Simulation summary

amorphous In-Ga oxide (In:Ga = 2:1), O atom (bonded to 4 In; 3.20 Å from the defect) at interstitial H (charge -1; as a hydroxyl; nearest metals In at 2.5 Å, Ga at 2.6 Å, In at 2.6 Å, In at 2.7 Å and In at 3.3 Å) | r²SCAN (remark: such values missed their lab check; a learned potential made the glass; metals trap two of the electrons, and in HSE06 such forms are almost never as stable as charge +1) | ¹⁷O quadrupolar coupling constant C_Q: 4.44 MHz | electric field gradient asymmetry parameter: 0.25
a-In-Ga-O (cation ratio In:Ga = 3:1), O vacancy (charge +1) | HSE06 on r²SCAN geometries (remark: not checked against measurements; a learned potential made the glass; such forms are almost never the stable ones; most sites may ionize in a larger cell) | second-moment width √M_2 of the whole EPR spectrum from In, Ga and H hyperfine couplings (mean value for 16 sites): 162.5 mT | square root of the second central moment of the full In, Ga and H EPR hyperfine pattern, minimum over 16 sites: 64.6 mT | greatest overall electron spin resonance rms line width due to In, Ga and H hyperfine structure among 16 sites: 610.6 mT | site-to-site scatter (1σ, 16 sites) in the standard deviation of the entire EPR pattern arising from In, Ga and H hyperfine interactions: 141.9 mT